Computed values

cubic Y2O3 (Ia-3), Mg on Y's site, site 24d at 0.28 0 0.25 / r2SCAN with HSE06 band edges (remark: further charges may be stable) / zero phonon line (electron capture at charge 0) 4.32 eV / relaxation energy (electron capture at charge 0) 1.11 eV / mean phonon energy (electron capture at charge 0) 49 meV / lower bound on the Huang Rhys factor (electron capture at charge 0) 22.6 / classical barrier to nonradiative capture (electron capture at charge 0) 2.32 eV / emission peak if radiative (electron capture at charge 0) 3.21 eV
1T-HfS2 (P-3m1), P on S's site / hybrid DFT (HSE06) / zero phonon line (electron capture at charge 0) 1.28 eV / relaxation energy (electron capture at charge 0) 0.49 eV / mean phonon energy (electron capture at charge 0) 27 meV / lower bound on the Huang Rhys factor (electron capture at charge 0) 18.1 / classical barrier to nonradiative capture (electron capture at charge 0) 0.32 eV / emission peak if radiative (electron capture at charge 0) 0.79 eV
SnCuEr3S7 (#173), Er vacancy (V_Er) / r2SCAN with HSE06 band edges (remark: further charges may be stable) / zero phonon line (electron capture at charge -2) 1.15 eV / relaxation energy (electron capture at charge -2) 0.43 eV / mean phonon energy (electron capture at charge -2) 23 meV / lower bound on the Huang Rhys factor (electron capture at charge -2) 18.7 / classical barrier to nonradiative capture (electron capture at charge -2) 0.31 eV / emission peak if radiative (electron capture at charge -2) 0.73 eV
delta-GeS2, F-for-S substitution (F_S), on the 16d position, fractional coordinates 0, 0.25, 0.01 / r2SCAN+rVV10 with HSE06 band edges / zero phonon line (electron capture at charge +1) 1.71 eV / relaxation energy (electron capture at charge +1) 0.99 eV / mean phonon energy (electron capture at charge +1) 18 meV / lower bound on the Huang Rhys factor (electron capture at charge +1) 54.4 / classical barrier to nonradiative capture (electron capture at charge +1) 0.13 eV / emission peak if radiative (electron capture at charge +1) 0.73 eV
o-HfO2 (#29), K interstitial (K_i) / DD-RSH-CAM (remark: further charges may be stable) / zero phonon line (hole capture at charge 0) 5.50 eV / relaxation energy (hole capture at charge 0) 1.38 eV / mean phonon energy (hole capture at charge 0) 58 meV / lower bound on the Huang Rhys factor (hole capture at charge 0) 23.8 / classical barrier to nonradiative capture (hole capture at charge 0) 3.06 eV / emission peak if radiative (hole capture at charge 0) 4.11 eV
Li2CaGeO4 (I-42m), Li on Ca's site / r2SCAN with HSE06 band edges (remark: further charges may be stable) / zero phonon line (electron capture at charge 0) 4.78 eV / relaxation energy (electron capture at charge 0) 1.18 eV / mean phonon energy (electron capture at charge 0) 62 meV / lower bound on the Huang Rhys factor (electron capture at charge 0) 19.1 / classical barrier to nonradiative capture (electron capture at charge 0) 2.75 eV / emission peak if radiative (electron capture at charge 0) 3.60 eV
DyKS2 (#166), P-for-S substitution (P_S) / r2SCAN+rVV10 with HSE06 band edges / zero phonon line (electron capture at charge 0) 1.93 eV / relaxation energy (electron capture at charge 0) 0.52 eV / mean phonon energy (electron capture at charge 0) 24 meV / lower bound on the Huang Rhys factor (electron capture at charge 0) 21.5 / classical barrier to nonradiative capture (electron capture at charge 0) 0.96 eV / emission peak if radiative (electron capture at charge 0) 1.41 eV
CoPSe (#61), Co vacancy (V_Co) / r2SCAN with HSE06 band edges (remark: further charges may be stable) / zero phonon line (hole capture at charge -1) 0.77 eV / relaxation energy (hole capture at charge -1) 0.06 eV / emission peak if radiative (hole capture at charge -1) 0.71 eV / emission width at 300 K (hole capture at charge -1) 0.13 eV